formula	space group	system	method	average volume per atom [A^3/atom]
CGeSi4	Imm2, #44	uniaxially strained by +1.5% along [100]	GFN1-xTB (tight binding)	18.2
RuCu	R-3m, #166	-	MACE-MPA-0 (machine-learned potential)	13.2
TiSn3O8	Immm, #71	uniaxially strained by -3% along [100]	PET-MAD-S 1.6 (machine-learned potential)	11.6
YLuAl2O6	I-42m	-	MACE-MPA-0+D3(BJ) (machine-learned potential)	9.9